First-principles data

Formula; Symmetry; Theory; Result
MnSbSe; P21/c; r2SCAN meta-GGA; "mean Bader basin volume V_Bader of Mn 13.3 Å3; mean Bader basin volume V_Bader of Sb 30.2 Å3; mean Bader basin volume V_Bader of Se 28.2 Å3"
lead(II) arsenate (Pb3(AsO4)2); R-3m; r2SCAN meta-GGA; "mean Bader basin volume V_Bader of Pb 20.2 Å3; mean Bader basin volume V_Bader of As 7.5 Å3; mean Bader basin volume V_Bader of O 14.1 Å3"
Rh6NbZr; P63/mmc; r2SCAN meta-GGA; "mean Bader basin volume V_Bader of Zr 11.5 Å3; mean Bader basin volume V_Bader of Nb 12.3 Å3; mean Bader basin volume V_Bader of Rh 15.8 Å3"
Nb3Cs2O5F7; C2/c; r2SCAN meta-GGA; "mean Bader basin volume V_Bader of Cs 37.8 Å3; mean Bader basin volume V_Bader of Nb 9.0 Å3; mean Bader basin volume V_Bader of O 16.2 Å3; mean Bader basin volume V_Bader of F 16.8 Å3"
TiCoKSe3; P21/m; r2SCAN meta-GGA; "mean Bader basin volume V_Bader of K 21.4 Å3; mean Bader basin volume V_Bader of Co 13.2 Å3; mean Bader basin volume V_Bader of Ti 9.9 Å3; mean Bader basin volume V_Bader of Se 31.5 Å3"
Ni2S; Cmc21; r2SCAN meta-GGA; "mean Bader basin volume V_Bader of Ni 11.7 Å3; mean Bader basin volume V_Bader of S 15.3 Å3"
C24H46Cl2P2Pt; P-1; r2SCAN+rVV10; "mean Bader basin volume V_Bader of Pt 22.9 Å3; mean Bader basin volume V_Bader of C 8.6 Å3; mean Bader basin volume V_Bader of P 9.4 Å3; mean Bader basin volume V_Bader of H 6.6 Å3; mean Bader basin volume V_Bader of Cl 31.1 Å3"
Ca2CuGeSi2; Fmmm; r2SCAN meta-GGA; "mean Bader basin volume V_Bader of Ca 14.2 Å3; mean Bader basin volume V_Bader of Cu 19.8 Å3; mean Bader basin volume V_Bader of Ge 27.2 Å3; mean Bader basin volume V_Bader of Si 24.1 Å3"
CuNiSr2Sb2; P-6m2; r2SCAN+rVV10; "mean Bader basin volume V_Bader of Sr 19.7 Å3; mean Bader basin volume V_Bader of Ni 20.8 Å3; mean Bader basin volume V_Bader of Cu 20.0 Å3; mean Bader basin volume V_Bader of Sb 35.9 Å3"
Pd4Li3Sb; I4/mmm; r2SCAN meta-GGA; "mean Bader basin volume V_Bader of Li 3.1 Å3; mean Bader basin volume V_Bader of Pd 21.8 Å3; mean Bader basin volume V_Bader of Sb 18.6 Å3"
Ag3InCl7; Cm; r2SCAN+rVV10; "mean Bader basin volume V_Bader of Ag 20.0 Å3; mean Bader basin volume V_Bader of In 13.9 Å3; mean Bader basin volume V_Bader of Cl 28.3 Å3"
IrRhTe4; P2/m; r2SCAN+rVV10; "mean Bader basin volume V_Bader of Rh 17.9 Å3; mean Bader basin volume V_Bader of Ir 20.1 Å3; mean Bader basin volume V_Bader of Te 26.8 Å3"